Q: What does r2SCAN meta-GGA give for an In atom (bonded to 4 O; to 5 O without the defect; 3.75 Å from the defect) at interstitial H (charge -1; as a hydroxyl; nearest metals Ga at 2.4 Å, Zn at 2.5 Å, Ga at 3.1 Å, Ga at 3.6 Å and Zn at 3.6 Å) in reduced-density amorphous InGaZnO4 (ρ = 5.24 g cm⁻³) (remark: not checked against measurements; a learned potential made the glass; it may ionize in a larger cell; metals trap two of the electrons, and in HSE06 such forms are almost never as stable as charge +1; includes a lasting rearrangement of the glass; without the cell's charged background, about 0.2 eV higher per unit of positive charge; with the core hole its sign may differ)?
A: The initial-state In 1s core-level shift (CLS) from the mean In binding energy in the defect-free film is 0.36 eV and the In 1s binding energy shift in the initial-state approximation, relative to the same atom without the defect is 0.04 eV.